## rutile titanium dioxide (space group P42/mnm, #136), substitutional chromium on the titanium site, charge -1, spin 3/2, about D2h symmetry
PBEsol on HSE06 geometries results
net spin on all the Cr atoms: 2.63 electrons
net spin on all the O atoms: 0.13 electrons
net spin on all the Ti atoms: 0.24 electrons

## zinc oxide (ZnO) (space group P63mc, #186), wurtzite, [0001] tension under constant 2 GPa hydrostatic tensile stress, other stress components relaxed, stress and strain relative to the hydrostatic state
DFT-r2SCAN results
volume change (at 1% tensile strain): 0.4 %
volume change (at 2.5% tensile strain): 1.0 %
volume change (at 5% tensile strain): 1.9 %
volume change (at 7.5% tensile strain): 2.9 %
volume change (at 10% tensile strain): 4.0 %
volume change (at 12.5% tensile strain): 5.6 %

## amorphous In-Ga-Zn oxide (In:Ga:Zn = 1:1:2), Zn atom (bonded to 4 O; 3.40 Å from the defect) at an O vacancy with one H 3.4 Å away (charge -1; as H on metal; the missing O was bonded to 1 Ga and 3 Zn; the metals nearest to the vacant site are Zn at 1.5 Å, Ga at 1.6 Å, Zn at 2.8 Å, Zn at 3.3 Å and Zn at 3.4 Å)
HSE06 on r²SCAN geometries results
remark: such values missed their lab check; a learned potential made the glass; metals trap two of the electrons, and in HSE06 such forms are almost never as stable as charge +1
quadrupole coupling C_Q of ⁶⁷Zn: 34.7 MHz

## an extra P atom in amorphous Ni50Ta50, relaxed from the largest voids, mean over sites
PBEsol on r²SCAN geometries results
remark: not checked against measurements; a learned potential made the glass
solution energy (against bulk P): -1.65 eV
solution energy at the easiest hop's saddle (against bulk P): -0.47 eV

## wurtzite aluminum nitride (space group P63mc, #186), substitutional germanium on the aluminum site adjacent to substitutional titanium on the aluminum site, charge +1, spin 1/2, about Cs symmetry, nucleus: Al with 4 N at 1.88 to 1.91 Å, 3.02 Å from the atom with the most spin
PBEsol on HSE06 geometries results
quadrupole coupling eQVzz/h of ²⁷Al: -2.26 MHz
net spin on the atom (in its Voronoi cell): 0.006 electrons

## COOH adsorbed on Ir(111) precovered with 1.9 (Cp) per nm², 1.61 nm² cell
RPBE//rev-vdW-DF2 results
remark: the same calculation in rev-vdW-DF2 missed its lab check on clean surfaces; the layer has a lower arrangement that the search missed; the clean surface's cell may differ in width
change in adsorption energy from the clean surface (positive if weaker): 0.12 eV

## hexagonal molybdenum ditelluride, iron in an interstitial position
DFT-HSE06 results
remark: a lower state may be missing; a charge may not be stable; a further charge may be stable; this method missed its lab check
highest stable charge: 2 e
lowest stable charge: -2 e

## added argon atom in amorphous TiSi, single cell, most stable site, neighbours Ti 2.50, Ti 2.67, Si 3.13 Å, no ZPE
DFT-r2SCAN results
remark: not checked against measurements; a site's energy may be too low, if the glass itself settled; a most stable site has a host atom moved to another place, and a lower one may have been missed; a learned potential made the glass
solution energy at the most stable site (per atom, from Ar gas): 4.22 eV

## a-Si3N4 with 4.3 NH2/nm² and 4.3 NH/nm², etch step (*N)3Si(NH2) + HF(g) → (*N)3SiF + NH3(g) (HF replacing NH2, with a neighbouring group of the surface as the proton's relay), surface Si with pre-reaction bonds to N of 1.72, 1.75, 1.77 and 1.77 Å, of which the 1.72 Å one breaks, lateral cell area 1.16 nm²
r²SCAN+rVV10 results
remark: not checked against measurements; one patch of a glass that a learned potential made; one site of one small amorphous model; the surface is metastable, as it has a lower form
adsorption energy before reaction (negative if bound): -1.01 eV

## interstitially dissolved N in the subsurface region of CoSi(100) terminated by Co and Si, weakest-bound N at 5.1 atoms/nm² (4/cell), most stable subsurface site at depth ≤ 2.15 Å, others still adsorbed
BEEF-vdW on rescaled rev-vdW-DF2 geometries results
remark: the same calculation in rev-vdW-DF2 missed its lab check on pure metals; magnetic, but relaxed without spin; reference state: metastable, as a structure with two adatoms bonded lies lower
energy relative to N on the surface: 0.63 eV

## O vacancy decorated with 2 H atoms in the interfacial region of HfSiO4 on Si(001), 0.4 Å into amorphous HfSiO4 from interface 1, the upper Si(001) face against HfSiO4
HISS results
remark: one site in one model; its depth differs with its charge; not checked against measurements
binding energy (positive if bound) relative to 2 free H atoms (Fermi level at mid-gap of Si): 4.53 eV

## [Ru(C10H12N2O8)(OH)]²⁻ dianion in the aqueous phase, octahedral, doublet, ligand bound by 2 amine N and 3 carboxyl O; ligand, in any protonation state: ethylenediaminetetraacetate
B3LYP-D4/C-PCM with no outer waters results
shortest bond length from Ru to the ligand's carboxyl O: 2.023 Å
longest bond length from Ru to the ligand's carboxyl O: 2.118 Å
shortest bond length from Ru to the ligand's amine N: 2.110 Å
longest bond length from Ru to the ligand's amine N: 2.134 Å
bond length from Ru to hydroxide: 1.982 Å